First-principles data

| compound | symmetry | system | method | remark | result |
|---|---|---|---|---|---|
| the gas-phase protolysis SiBr3OCH3 + CH3OH → SiBr2(OCH3)2 + HBr | - | - | ωB97M-V//ωB97X-D3(BJ) | this method missed its lab check on activation energies | ΔH‡(298 K) relative to separated reactants on the singlet surface 47.1 kJ/mol |
| gas-phase dissociative ionization e⁻ + PMe2(NEtMe) → PMe2 + NEtMe⁺ (rearranged) + 2 e⁻ | - | - | ωB97M-V//ωB97X-D3(BJ) | not checked against measurements | reaction threshold energy from thermochemistry at 0 K 8.16 eV |
| OH-terminated α-cristobalite SiO2(101) with 4.9 single Si-OH groups per nm² | - | band of the O-H stretch of OH bonded to Ru and Si (one mode per cell) at the reacting site before the step O-Ru(C5H5)* + HCOOH → O-Ru(O2CH)* + CpH (earlier: RuCp2 binds at O-H and loses Cp as CpH), in-plane cell area of 1.6 nm² | r2SCAN+rVV10 | - | mean bond distance of the stretching bonds 0.963 Å; longitudinal Cartesian force constant between the bonded atoms 48.7 eV/Å² |
| Mo3Si | Pm-3n | Bi impurity, element-rich limits at μi = μi(pure element) or where a vacancy formation energy reaches zero, other compounds neglected | optB86b-vdW on r2SCAN geometries | the same calculation in r2SCAN missed its lab check; this route is in doubt | activation energy for Mo-vacancy-mediated diffusion at equilibrium under Mo-rich conditions, referenced to the most stable site 6.06 eV; activation energy for Mo-vacancy-mediated diffusion at equilibrium under Si-rich conditions, referenced to the most stable site 4.02 eV |
| hexagonal La2O3 | - | Si substitutional on La paired with a N substitutional on O (Si(La)–N(O)), charge -1, spin 1/2, on the O site with 4 La at a mean 2.39 Å, about C1 symmetry, nucleus: La with 7 O at 2.40 to 2.91 Å, 3.81 Å from the atom with the most spin | PBEsol on HSE06 geometries | this charge is never the stable one; the cell is far too small for this state | integrated spin magnetization in the atom's Voronoi volume 0.117 electrons |
| am-Al2O3 with a surface OH concentration of 7.2 per nm² | - | N atom (bonded to 2 H and C, and to Al of the surface) of intact adsorbed EtNH2, adsorbed at a surface density of 0.90 × 10¹⁴ per cm² | PBEsol ΔSCF on r2SCAN+rVV10 geometries | not checked against measurements; one small patch, and a learned potential made the glass; the surface is metastable, as it has a lower form | core-level N 1s binding-energy shift (relative to N bonded to 2 H and C in gaseous EtNH2) 1.04 eV |
| γ-InSe | R3m | C interstitial (C(i)), optimal growth conditions for doping, C at 0 eV on a chemical-potential scale where the pure element is 0 | r2SCAN+rVV10 with HSE06 band edges | a lower state may be missing; not checked against measurements | ΔEf(q = -1) with the Fermi energy at the VBM 5.22 eV; ΔEf(q = -2) with the Fermi energy at the VBM 6.78 eV |
| amorphous 1:3:6 indium-gallium-zinc oxide | - | O atom (bonded to 1 In, 1 Ga and 1 Zn; to 1 In, 1 Ga and 2 Zn without the defect; 1.75 Å from the defect) at interstitial H (charge -1; as a hydroxyl; nearest metals Zn at 2.6 Å, Zn at 2.6 Å, Zn at 2.6 Å, Ga at 2.6 Å and Zn at 2.8 Å) | r²SCAN | not checked against measurements; a learned potential made the glass; it may ionize in a larger cell; metals trap two of the electrons, and in HSE06 such forms are almost never as stable as charge +1; includes a lasting rearrangement of the glass; without the cell's charged background, about 0.2 eV higher per unit of positive charge; with the core hole its sign may differ | initial-state O 1s core-level shift (CLS) from the mean O binding energy in the defect-free film -0.03 eV; O 1s binding energy shift in the initial-state approximation, relative to the same atom without the defect -0.18 eV |
| diamond(111) fully terminated by H, one H per top-layer C atom | - | ordered monolayer of the alkyne C10H18 (C-H* + R-C≡CH → C-CH=CHR*, R = octyl) | BEEF-vdW on rev-vdW-DF2 geometries | not checked against measurements; a small difference, which magnifies errors | ΔE_rxn per additional molecule for a coverage change from 3.65 to 4.56 nm⁻² (exothermic if negative) -1.4 eV; ΔE_rxn per additional molecule for a coverage change from 4.56 to 5.21 nm⁻² (exothermic if negative) -0.9 eV |
| Cu | Fm-3m | periodically ordered alloy containing 1 Be_Cu per 16 Cu lattice sites, neutral Im-3m Cu15Be cell, [110] uniaxial tensile loading, all other stresses relaxed to zero | r²SCAN | - | transverse strain perpendicular to the loading direction and to [001] at 1% tensile strain 0.2 %; transverse strain perpendicular to the loading direction and to [001] at 2.5% tensile strain 0.5 %; transverse strain perpendicular to the loading direction and to [001] at 5% tensile strain 1.2 %; transverse strain perpendicular to the loading direction and to [001] at 6.2% tensile strain 1.7 %; transverse strain perpendicular to the loading direction and to [001] at 7.5% tensile strain 2.2 %; transverse strain perpendicular to the loading direction and to [001] at 10% tensile strain 4.3 % |
| Ti | P63/mmc | diffusion of interstitial P, slowest axis ∥ [001] | r2SCAN+rVV10 + harmonic transition-state theory on rescaled r2SCAN geometries and vibrations | not checked against measurements; most of the impurity would be trapped at vacancies, so a measured diffusivity would be lower; reaching this path from the most stable site may cost more | log10 diffusivity (m²/s, T = 100 °C) -19.4; log10 diffusivity (m²/s, T = 400 °C) -13.1; log10 diffusivity (m²/s, T = 800 °C) -10.2; Arrhenius activation energy Ea of diffusion at 400 °C 1.05 eV; log10 of the diffusion pre-exponential factor D0 (m²/s) at 400 °C -5.3 |
| amorphous gallium-zinc oxide (1:5 Ga:Zn) | - | O atom (bonded to 4 Zn; 3.44 Å from the defect) at interstitial H (charge -1; as H on metal; nearest metals Zn at 1.7 Å, Zn at 1.8 Å, Zn at 2.9 Å, Zn at 3.0 Å and Ga at 3.1 Å) | r²SCAN | not checked against measurements; a learned potential made the glass; usually not the lowest form at this charge; without the cell's charged background, about 0.2 eV higher per unit of positive charge; with the core hole its sign may differ | initial-state O 1s core-level shift (CLS) from the mean O binding energy in the defect-free film 0.11 eV; O 1s binding energy shift in the initial-state approximation, relative to the same atom without the defect -0.03 eV |
| clean InP(110) | - | reaction H2S(g) → SH* + H* (dissociative adsorption; SH goes to the In atom and H to the P atom) at two top atoms that face each other across a trough (bare In and bare P), 1.47 nm² cell | r2SCAN+rVV10 | - | saddle-point distance R(S···In) of the bond formed in the reaction 2.61 Å; saddle-point distance R(H···P) of the bond formed in the reaction 1.70 Å; TS bond length of the scissile S-H bond 1.72 Å; saddle-point imaginary-mode frequency (lower bound) 570 cm^-1 |
| clean Co(0001) | - | surface Co atom (bonded to 9 Co, and to C of the adsorbate; 0.1 Å above the adsorbate-free surface's top heavy atom; one of 3 alike) beside reacted AlHMe2 (split into CH3Al (on Co), H (on Co) and CH3 (on Co)), adsorbed at a surface density of 1.19 × 10¹⁴ per cm² | PBEsol ΔSCF on r2SCAN+rVV10 geometries | its lab check passed, but had no case like this; its calibration, in a metal, may not carry over; other products may be lower; about the mean of a spin-split line | binding energy of the Co 2p3/2 photoemission line (zero at the Fermi level, calibrated using one measured line) 778.23 eV |
| the transition state of the gas-phase protolysis Ga(C2H5)(CH3O)2 + CH3OH → Ga(CH3O)3 + C2H6 | - | singlet path | ωB97X-D3(BJ) | - | forming H–C bond length 1.43 Å; Mayer bond order of the forming H-C bond 0.41 |
| reaction IrO(EtCp)* → IrO* + (EtCp)* on Ir(100) | - | - | optB88-vdW//rev-vdW-DF2 | the same calculation in rev-vdW-DF2 missed its lab check; an adsorbate's ring lies on the surface, and has nearly left its metal | transition-state energy relative to the adsorbed reactant 0.32 eV |
| rock-salt TaC | Fm-3m | Ta vacancy defect paired with a Cu substitutional on Ta (Vac(Ta)–Cu(Ta)), in the most stable geometry along its diffusion pathway | GGA-PBEsol | a rival form or path lies close; not checked against measurements | V_rel -3.5 Å3 |
| Al(CH3)2Cl* → Al(CH3)Cl* + CH3* on Al-terminated Al3Ta(110) with 3.6 N(CH3)2 nm⁻² preadsorbed | - | in-plane cell area 1.4 nm² | harmonic transition-state theory on optB88-vdW//rev-vdW-DF2 | the same calculation in rev-vdW-DF2 missed its lab check on clean surfaces' barriers; the layer rearranges into a higher form than its reference, and a lower one may exist; may be too fast, as any rise to the separated fragments isn't counted | log10(k1/s⁻¹), forward step, T = 200 °C 7.9; log10(k1/s⁻¹), forward step, T = 300 °C 8.8; log10(k1/s⁻¹), forward step, T = 400 °C 9.5; log10 of the reactive uptake coefficient at 300 °C, excluding site blocking by the layer -5.0 |
| hydroxylated monoclinic HfO2(001), with 7.6 bridging OH per nm² | - | C atom (in C11H24N3Zr; bonded to 3 H, N and Zr) of reacted ZrCp(NMe2)3 (turned into C11H24N3Zr (with H from the slab, on Hf and O)), coverage 0.95 per nm² | r2SCAN ΔSCF on r2SCAN+rVV10 geometries | its lab check passed, but had no case like this; other products may be lower | C 1s core-level binding energy (CLBE, from the surface's pre-adsorption vacuum level, aligned to one measured peak) 290.20 eV |
| β-Ga2O3 | - | Sn substitutional on Ga paired with a C substitutional on O (Sn(Ga)–C(O)), charge +1, on the O site with 3 Ga at 1.84 to 1.94 Å and the Ga site with 6 O at 1.94 to 2.07 Å, atom: C with 1 O at 1.58 Å, 2 Ga at 1.94 Å and 1 Sn at 2.09 Å, part of the defect | r²SCAN | - | ground-state Bader charge of C -0.77 e |
| O vacancy plus F close to the interface between orthorhombic-phase Hf0.5Zr0.5O2(100) and amorphous SiO2 | - | at a depth of 5.9 Å in orthorhombic Hf0.5Zr0.5O2, measured from interface 1 | r²SCAN | one site in one model; not checked against measurements | passivation energy ΔE_pass relative to gas-phase F2 (negative = exothermic), EF at midgap of orthorhombic Hf0.5Zr0.5O2 -5.77 eV; passivation reaction energy (negative if exothermic) from HF, releasing 1/2 H2 (Fermi level at mid-gap of orthorhombic Hf0.5Zr0.5O2) -2.95 eV |
| gaseous BMe2(PH3) | - | name: dimethyl(phosphine)boron | G0W0@ωB97X-D3(BJ)//ωB97X-D3(BJ) | not checked against measurements | vertical ionization energy from occupied level 13 (counted from the HOMO, degenerate levels as one) 15.7 eV; vertical ionization energy from occupied level 14 (counted from the HOMO, degenerate levels as one) 21.6 eV; vertical ionization energy from occupied level 15 (counted from the HOMO, degenerate levels as one) 21.6 eV; vertical ionization energy from occupied level 16 (counted from the HOMO, degenerate levels as one) 22.6 eV |
| unsaturated bond on a Si atom bonded to three N atoms, close to the interface of Si3N4 on the polar faces of Al0.25Ga0.75N | - | 1.0 Å into the amorphous Si3N4 from interface 2, the N face, (000-1), of Al0.25Ga0.75N against Si3N4, total charge 0, reaction: Si-H + HCl → Si-Cl + H2 | r²SCAN | one path at one site in one model; only H's modes are counted; not checked against measurements | zero-point energy contribution to the forward reaction barrier for hydrogen (¹H) -0.056 eV; zero-point energy correction to the forward activation energy, with deuterium -0.040 eV; zero-point contribution to the barrier of the back reaction with hydrogen -0.050 eV; ΔZPE‡_rev (D) -0.035 eV; ΔE_ZPE (reaction, H) -0.007 eV; zero-point vibrational energy (ZPVE) correction to the energy of reaction, deuterium case -0.005 eV |
| bilayer of a-Al2O3 on top of a-SiO2 | - | Si atom (bonded to 4 O at 1.56 to 1.82 Å; 2.4 Å from the defect's centre; 2.2 Å into the amorphous SiO2 from the interface) at interstitial O (charge +1; spin moment 1 μB; 0.1 Å into the amorphous Al2O3 from the interface) in a stack | HSE | one small model of the interface; a lower structure may be missing | ground-state intrinsic atomic orbital (IAO) charge on the silicon atom 1.84 e |